Calculated properties

Within r²SCAN+U, Mo<sub>2</sub>P<sub>4</sub>O<sub>15</sub> [P2<sub>1</sub>, monoclinic] is found to have an elastic stiffness constant C<sub>44</sub> of 49.2 GPa, an elastic stiffness constant C<sub>55</sub> of 36.1 GPa, an elastic stiffness constant C<sub>66</sub> of 47.8 GPa, an elastic stiffness constant C<sub>15</sub> of -1.6 GPa, an elastic stiffness constant C<sub>25</sub> of -4.2 GPa and an elastic stiffness constant C<sub>35</sub> of 1.6 GPa.

Within r²SCAN+rVV10, Rb2Ca2SbP [P4mm] is found to have an electron effective mass m<sub>n</sub>* (density of states) of 0.31 m0, a N<sub>C</sub> (300 K) of 4.3e+18 cm^-3, an energy difference between the first and second conduction bands of 0.53 eV, an effective mass of holes of 3.3 m0, a hole density-of-states effective mass of 13 m0 and an effective density of states at the valence band edge at 300 K of 1.2e+21 cm^-3.